Formula	Space group	Case	experiment	Functional	Result
hexagonal Fe₃Sc₂Si	No. 194	-	a = 4.962, c = 8.079 Å (Mg2Cu3Si type, X-ray diffraction)	r2SCAN meta-GGA	cell length a 5.002 angstrom; length of lattice vector c 8.060 angstrom
NaSnBr3	-	sheet	-	r2SCAN meta-GGA	cell length a 4.279 angstrom; cell length b 7.429 angstrom; height difference Δz between the highest and lowest atoms 7.161 angstrom
Zn2SSe	Pmc21	Al substituting for Zn (site 3 of 4), 1 in 16	-	r2SCAN meta-GGA	cell length a 3.929 angstrom; cell length b 6.805 angstrom; length of lattice vector c 12.80 angstrom; avg. dopant–NN distance (4 neighbors) 2.384 angstrom; atomic volume change ΔΩ/Ω_0 1.248 %
trigonal MoNbTi	No. 156	-	-	r2SCAN meta-GGA	cell length a 4.497 angstrom; length of lattice vector c 2.857 angstrom; volumetric mass density 7.853 g/cm³; mean nearest-neighbour distance 2.732 angstrom; min. internuclear distance 2.720 angstrom